Calculated properties

compound	space group	case	theory	remark	eigenvalue of A(²⁹Si) closest to zero [MHz]	intermediate-magnitude principal value of the ²⁹Si hyperfine tensor [MHz]	²⁹Si principal hyperfine coupling constant of largest magnitude [MHz]
4H-SiC	P63mc	B on C's site next to Cl on C's site, 4H polytype, charge +1, spin 1/2, on the hexagonal site of C and the quasi-cubic site of C, about Cs symmetry, nucleus: Si with 4 C at 1.88 to 1.91 Å and 1 Si at 2.62 Å, 2.62 Å from the atom with the most spin, mean of 2 alike	HSE06	the isotropic part lacks core polarization	-23.0	-23.3	-26.1
Si	-	pair made of Zn at a substitutional site and a Co interstitial defect, charge -1, spin 1, about C3v symmetry, nucleus: Si with 4 Si at 2.35 to 2.36 Å, 4.53 Å from the atom with the most spin, mean of 3 alike	HSE06	the isotropic part lacks core polarization	-3.63	-3.75	-4.91